DFT results

crystal, space group, system, method, remark, result, measured
wurtzite GaN, "P6₃mc, no. 186", -, LDA, -, calculated width of the largest electronic gap close to E_F 2.088 eV; calculated energy separation between the highest filled and lowest empty states 2.088 eV, "band gap = 3.4 eV (wurtzite, at Γ)"
gamma-Ge₃N₄, -, "Ta-on-Ge substitution (Ta(Ge)) (4-fold site), 1 in every 12 substituted", TASK, -, calculated width of the largest electronic gap close to E_F 2.942 eV; calculated energy separation between the highest filled and lowest empty states 0.000 eV, -
ScCr₂AlS₆, "R3, no. 146", "neutral Al on the Cr site (Al(Cr)) (site 2 of 2), simulation box of 30 atoms", HSE06, -, calculated width of the largest electronic gap close to E_F 1.725 eV; calculated energy separation between the highest filled and lowest empty states 1.725 eV; total spin moment per cell 15 μB; maximum atom-resolved spin moment 3.053 μB, -
Cs2GeI4, I4/mmm, "neutral I vacancy (next to 2 Ge), 35-atom cell", PBEsol, doubtful, calculated width of the largest electronic gap close to E_F 0.987 eV, -
kesterite Cu₂ZnGeTe₄, -, -, LDA, -, calculated width of the largest electronic gap close to E_F 0.321 eV; calculated energy separation between the highest filled and lowest empty states 0.000 eV, -
Zn₃S₂Se, "P3m1, no. 156", -, PBEsol, -, calculated width of the largest electronic gap close to E_F 1.510 eV; calculated energy separation between the highest filled and lowest empty states 1.510 eV, -
LiHSe, "Cc, no. 9", "S-on-Se substitution (S(Se)), 1 in every 24 substituted", vdW-DF2, -, calculated width of the largest electronic gap close to E_F 2.649 eV; calculated energy separation between the highest filled and lowest empty states 2.649 eV, -
KMgAgSe₂, "Cmme, no. 67", "neutral K on the Ag site (K(Ag)), simulation box of 30 atoms", HSE06, -, calculated width of the largest electronic gap close to E_F 2.681 eV; calculated energy separation between the highest filled and lowest empty states 2.681 eV, -
Al₂SnWO₈, "Cm, no. 8", "neutral Al monovacancy (V(Al)) (site 2 of 2), simulation box of 36 atoms", r2SCAN0, -, calculated width of the largest electronic gap close to E_F 2.297 eV; calculated energy separation between the highest filled and lowest empty states 1.488 eV; total spin moment per cell 3 μB; maximum atom-resolved spin moment 0.733 μB, -
MgPbSSe, "P6̄m2, no. 187", "Sb-on-S substitution (Sb(S)) (next to 6 Mg), 1 in every 8 substituted", PBEsol, "doubtful: the moment doesn't fit the electron count, so bands are partly filled on this k-mesh", calculated width of the largest electronic gap close to E_F 0.261 eV; calculated energy separation between the highest filled and lowest empty states 0.000 eV, -
BeZn₅S₃Se₃, "Cm, no. 8", -, HSE06, -, calculated width of the largest electronic gap close to E_F 2.907 eV; calculated energy separation between the highest filled and lowest empty states 2.907 eV, -
ordered AlP₀.₆As₀.₄, "Cm, no. 8", "Sb-on-P substitution (Sb(P)) (site 2 of 3), 1 in every 15 substituted", r2SCAN+D3(BJ), -, calculated width of the largest electronic gap close to E_F 1.693 eV; calculated energy separation between the highest filled and lowest empty states 1.693 eV, -
NiBF₅, "C2/c, no. 15", -, HSE06, not the ground state, calculated width of the largest electronic gap close to E_F 5.479 eV; calculated energy separation between the highest filled and lowest empty states 5.479 eV; maximum atom-resolved spin moment 1.800 μB, -
In₂Al₅P₃As₄, "P1, no. 1", -, HSEsol, -, calculated width of the largest electronic gap close to E_F 1.831 eV; calculated energy separation between the highest filled and lowest empty states 1.831 eV, -
MgZn₆Se₅Te₂, "R3m, no. 160", -, r2SCAN0, -, calculated width of the largest electronic gap close to E_F 2.182 eV; calculated energy separation between the highest filled and lowest empty states 2.182 eV, -
YAgSe₂, "P2₁2₁2₁, no. 19", "Hf-on-Y substitution (Hf(Y)), 1 in every 8 substituted", HSE06, -, calculated width of the largest electronic gap close to E_F 1.649 eV; calculated energy separation between the highest filled and lowest empty states 0.000 eV, -